Within r2SCAN, Ta2Se (space group C2/m) is found to have a magnetic moment per atom of 0.00 Bohr magnetons per atom.

CrB (space group Cmcm) was studied in PBEsol, where its magnetic moment per atom equals 0.00 Bohr magnetons per atom.